compound & system & method & remark & a_iso(⁹¹Zr) [MHz] \\
\hline
baddeleyite (ZrO₂) & silicon–yttrium complex (Si_{Zr}–Y_{Zr}), charge 0, spin 1/2, about C1 symmetry, nucleus: Zr with 7 O at 2.03 to 2.28 Å, 4.24 Å from the atom with the most spin & HSE & a lower, rearranged state exists; the isotropic part is numerically unsure by about 3 MHz; the isotropic part lacks core polarization & -26.6 \\